Calculated properties

the gas-phase reaction Zn(allyl)Cl → ZnCl + allyl by PBE0-D3(BJ) → minimum Zn-C distance to the leaving ligand in the reactant 1.932 Å, upper end of the range of Zn–C distances to the leaving ligand in the optimized reactant structure 3.745 Å, total Wiberg-Mayer bond order to the leaving ligand 0.66, reciprocal of the compliance constant of the bond that breaks 218 N/m, atoms-in-molecules (AIM) charge on the leaving ligand in the reactant -0.33 e, D_e to unrelaxed fragments 299 kJ mol⁻¹